Simulation summary

Formula & Case & Functional & Remark & Result \\
\hline
(2×1) Si(100) with Cl on every dimer atom, one each & etch step (*O)2(*SiCl)SiCl + HCl(g) → (*O)2SiCl2 + *SiHCl (HCl breaking the Si-Si dimer bond; O inserted in two of its back bonds), periodic surface cell, 1.18 nm² in area & transition-state theory on HSE06-D3(BJ)//r2SCAN+rVV10 & r2SCAN+rVV10 missed its lab check on barriers & log10 of the rate of crossing the barrier in s⁻¹ (from the gas at 1 Torr, per free site, 25 °C) -26.7; log10 of the rate of crossing the barrier in s⁻¹ (from the gas at 1 Torr, per free site, 250 °C) -14.1; log10 of the rate of crossing the barrier in s⁻¹ (from the gas at 1 Torr, per free site, 600 °C) -7.2; log10 of the rate constant of crossing the barrier in s⁻¹ (from the adsorbed state, 25 °C) -20.2 \\
α-cristobalite SiO2(101) surface with a single-silanol density of 4.9 nm⁻² & reaction O-SiMe3* + NH2 → O-SiMe2(CH2)* + NH3 (hydrogen abstraction by a radical; following O-H* + SiMe3(NMe2) → O-SiMe3* + HNMe2; the grafted Si is bonded to one O of the surface), slab model with a 1.63 nm² lateral cell & transition-state theory on r2SCAN+rVV10 & not checked against measurements; depends on whether the radical takes a hydrogen bond & log10 of the rate of crossing the barrier in s⁻¹ (from the gas at 1 Torr, per free site, 100 °C) 1.4; log10 of the rate of crossing the barrier in s⁻¹ (from the gas at 1 Torr, per free site, 200 °C) 1.8; log10 of the rate of crossing the barrier in s⁻¹ (from the gas at 1 Torr, per free site, 300 °C) 2.1; log10 of the rate of crossing the barrier in s⁻¹ (from the gas at 1 Torr, per free site, 400 °C) 2.3; log10 of the rate constant of crossing the barrier in s⁻¹ (from the adsorbed state, 100 °C) 6.0; log10 of the rate constant of crossing the barrier in s⁻¹ (from the adsorbed state, 200 °C) 7.5 \\